{"compound": "AgP15", "space_group": "P-1, #2", "method": "r2SCAN+rVV10 shifted to the HSE06 gap", "refractive index in the long-wavelength limit": 3.21, "high-frequency dielectric constant ε∞": 10.3, "RI at 589 nm": 3.85, "optical anisotropy Δn in the long-wavelength limit": 0.385, "Δn at 589 nm": 0.766, "direct-transition absorption onset at α = 1 × 10⁴ cm⁻¹ [eV]": 1.97}
{"compound": "ClH2O2Y", "space_group": "P21/m, #11", "method": "r2SCAN+rVV10 shifted to the HSE06 gap", "refractive index in the long-wavelength limit": 1.80, "high-frequency dielectric constant ε∞": 3.25, "RI at 589 nm": 1.83, "optical anisotropy Δn in the long-wavelength limit": 0.056, "Δn at 589 nm": 0.058, "constringence": 53}
{"compound": "Ba4TiRu3O12", "space_group": "R-3m", "method": "r2SCAN shifted to the HSE06 gap", "refractive index in the long-wavelength limit": 2.96, "high-frequency dielectric constant ε∞": 8.79, "RI at 589 nm": 2.61, "optical anisotropy Δn in the long-wavelength limit": 1.162, "Δn at 589 nm": 1.157, "direct-transition absorption onset at α = 1 × 10⁴ cm⁻¹ [eV]": 1.49}
{"compound": "LaPaN2Se", "space_group": "I4mm", "method": "r2SCAN shifted to the HSE06 gap", "refractive index in the long-wavelength limit": 2.84, "high-frequency dielectric constant ε∞": 8.06, "RI at 589 nm": 3.11, "optical anisotropy Δn in the long-wavelength limit": 0.197, "Δn at 589 nm": 0.266, "direct-transition absorption onset at α = 1 × 10⁴ cm⁻¹ [eV]": 2.70}
{"compound": "Ba3CaSb2O9", "space_group": "C2/c", "method": "r2SCAN shifted to the HSE06 gap", "refractive index in the long-wavelength limit": 1.87, "high-frequency dielectric constant ε∞": 3.50, "RI at 589 nm": 1.90, "optical anisotropy Δn in the long-wavelength limit": 0.017, "Δn at 589 nm": 0.018, "constringence": 46}
{"compound": "CsMgSbS3", "space_group": "P21/m", "method": "r2SCAN+rVV10 shifted to the HSE06 gap", "refractive index in the long-wavelength limit": 2.34, "high-frequency dielectric constant ε∞": 5.49, "RI at 589 nm": 2.56, "optical anisotropy Δn in the long-wavelength limit": 0.365, "Δn at 589 nm": 0.537, "direct-transition absorption onset at α = 1 × 10⁴ cm⁻¹ [eV]": 2.63}
{"compound": "O2Si", "space_group": "C2/m, #12", "method": "r2SCAN shifted to the HSE06 gap", "refractive index in the long-wavelength limit": 1.42, "high-frequency dielectric constant ε∞": 2.01, "RI at 589 nm": 1.42, "optical anisotropy Δn in the long-wavelength limit": 0.002, "Δn at 589 nm": 0.002, "constringence": 88, "experimental value": "O2Si (amorphous): refractive index 1.458 (visible), electronic permittivity 2.25; O2Si (quartz, P3121): size of the birefringence 0.0091 (single crystal, at 589 nm, positive uniaxial)"}
{"compound": "Bi4STe5", "space_group": "Cm, #8", "method": "r2SCAN+rVV10 shifted to the HSE06 gap", "refractive index in the long-wavelength limit": 4.79, "high-frequency dielectric constant ε∞": 22.9, "RI at 589 nm": 7.02, "optical anisotropy Δn in the long-wavelength limit": 0.239, "Δn at 589 nm": 0.348, "direct-transition absorption onset at α = 1 × 10⁴ cm⁻¹ [eV]": 1.17}
{"compound": "BiNbO6Ti", "space_group": "P1, #1", "method": "r2SCAN shifted to the HSE06 gap with spin–orbit coupling", "refractive index in the long-wavelength limit": 2.30, "high-frequency dielectric constant ε∞": 5.29, "RI at 589 nm": 2.40, "optical anisotropy Δn in the long-wavelength limit": 0.079, "Δn at 589 nm": 0.088, "constringence": 18}
{"compound": "F3IPb2", "space_group": "Cmcm, #63", "method": "r2SCAN shifted to the HSE06 gap with spin–orbit coupling", "refractive index in the long-wavelength limit": 2.06, "high-frequency dielectric constant ε∞": 4.26, "RI at 589 nm": 2.17, "optical anisotropy Δn in the long-wavelength limit": 0.094, "Δn at 589 nm": 0.135, "constringence": 12}
{"compound": "Ti2VO3(PO4)", "space_group": "P1", "method": "r2SCAN+U shifted to the HSE06 gap", "refractive index in the long-wavelength limit": 2.04, "high-frequency dielectric constant ε∞": 4.16, "RI at 589 nm": 2.53, "optical anisotropy Δn in the long-wavelength limit": 0.172, "Δn at 589 nm": 0.855, "direct-transition absorption onset at α = 1 × 10⁴ cm⁻¹ [eV]": 2.06}
{"compound": "Mn2Na3S6Ta", "space_group": "C2/m, #12", "method": "r2SCAN shifted to the HSE06 gap", "refractive index in the long-wavelength limit": 2.69, "high-frequency dielectric constant ε∞": 7.24, "RI at 589 nm": 3.15, "optical anisotropy Δn in the long-wavelength limit": 0.419, "Δn at 589 nm": 0.553, "direct-transition absorption onset at α = 1 × 10⁴ cm⁻¹ [eV]": 1.65}
{"compound": "Br6GeLi2Mn", "space_group": "R3, #146", "method": "r2SCAN+U+rVV10 shifted to the HSE06 gap", "refractive index in the long-wavelength limit": 2.12, "high-frequency dielectric constant ε∞": 4.48, "RI at 589 nm": 2.21, "optical anisotropy Δn in the long-wavelength limit": 0.001, "Δn at 589 nm": 0.004, "constringence": 16}
{"compound": "CuC10N2H8I2Cl2", "space_group": "P-1, #2", "method": "r2SCAN+rVV10 shifted to the HSE06 gap", "refractive index in the long-wavelength limit": 1.89, "high-frequency dielectric constant ε∞": 3.56, "RI at 589 nm": 1.94, "optical anisotropy Δn in the long-wavelength limit": 0.365, "Δn at 589 nm": 0.401, "constringence": 21}
{"compound": "Cl2GeO", "space_group": "Pnna, #52", "method": "r2SCAN+rVV10 shifted to the HSE06 gap", "refractive index in the long-wavelength limit": 1.64, "high-frequency dielectric constant ε∞": 2.70, "RI at 589 nm": 1.66, "optical anisotropy Δn in the long-wavelength limit": 0.049, "Δn at 589 nm": 0.053, "constringence": 45}
{"compound": "Cd2Cl9MgRb3", "space_group": "P-3m1, #164", "method": "r2SCAN+rVV10 shifted to the HSE06 gap", "refractive index in the long-wavelength limit": 1.73, "high-frequency dielectric constant ε∞": 2.98, "RI at 589 nm": 1.75, "optical anisotropy Δn in the long-wavelength limit": 0.000, "Δn at 589 nm": 0.001, "constringence": 38}
{"compound": "C13H19BO3", "space_group": "P-1, #2", "method": "r2SCAN+rVV10 shifted to the HSE06 gap", "refractive index in the long-wavelength limit": 1.68, "high-frequency dielectric constant ε∞": 2.81, "RI at 589 nm": 1.71, "optical anisotropy Δn in the long-wavelength limit": 0.225, "Δn at 589 nm": 0.254, "constringence": 30}
{"compound": "BaPb3S4", "space_group": "Cmmm, #65", "method": "r2SCAN shifted to the HSE06 gap with spin–orbit coupling", "refractive index in the long-wavelength limit": 3.40, "high-frequency dielectric constant ε∞": 11.6, "RI at 589 nm": 3.92, "optical anisotropy Δn in the long-wavelength limit": 0.023, "Δn at 589 nm": 0.149, "direct-transition absorption onset at α = 1 × 10⁴ cm⁻¹ [eV]": 0.88}
{"compound": "LiBiS2", "space_group": "R-3m", "method": "r2SCAN shifted to the HSE06 gap with spin–orbit coupling", "refractive index in the long-wavelength limit": 3.24, "high-frequency dielectric constant ε∞": 10.5, "RI at 589 nm": 3.98, "optical anisotropy Δn in the long-wavelength limit": 0.168, "Δn at 589 nm": 0.460, "direct-transition absorption onset at α = 1 × 10⁴ cm⁻¹ [eV]": 1.40}
{"compound": "FInO3Ra2", "space_group": "P4/nmm, #129", "method": "r2SCAN shifted to the HSE06 gap", "refractive index in the long-wavelength limit": 1.90, "high-frequency dielectric constant ε∞": 3.61, "RI at 589 nm": 1.94, "optical anisotropy Δn in the long-wavelength limit": 0.011, "Δn at 589 nm": 0.015, "constringence": 31}
{"compound": "Li5IrO4", "space_group": "C2/m", "method": "r2SCAN shifted to the HSE06 gap", "refractive index in the long-wavelength limit": 2.01, "high-frequency dielectric constant ε∞": 4.06, "RI at 589 nm": 1.89, "optical anisotropy Δn in the long-wavelength limit": 0.272, "Δn at 589 nm": 0.215, "direct-transition absorption onset at α = 1 × 10⁴ cm⁻¹ [eV]": 1.89}
{"compound": "ZnBeTe2", "space_group": "P3m1", "method": "r2SCAN shifted to the HSE06 gap with spin–orbit coupling", "refractive index in the long-wavelength limit": 2.65, "high-frequency dielectric constant ε∞": 7.03, "RI at 589 nm": 2.84, "optical anisotropy Δn in the long-wavelength limit": 0.064, "Δn at 589 nm": 0.083, "direct-transition absorption onset at α = 1 × 10⁴ cm⁻¹ [eV]": 2.85}
{"compound": "B3N3H3F3", "space_group": "R-3c", "method": "r2SCAN+rVV10 shifted to the HSE06 gap", "refractive index in the long-wavelength limit": 1.52, "high-frequency dielectric constant ε∞": 2.31, "RI at 589 nm": 1.53, "optical anisotropy Δn in the long-wavelength limit": 0.114, "Δn at 589 nm": 0.118, "constringence": 64}
{"compound": "LiBaInSb2", "space_group": "I-4m2", "method": "r2SCAN+rVV10 shifted to the HSE06 gap", "refractive index in the long-wavelength limit": 3.80, "high-frequency dielectric constant ε∞": 14.5, "RI at 589 nm": 4.03, "optical anisotropy Δn in the long-wavelength limit": 0.622, "Δn at 589 nm": 0.747, "direct-transition absorption onset at α = 1 × 10⁴ cm⁻¹ [eV]": 0.67}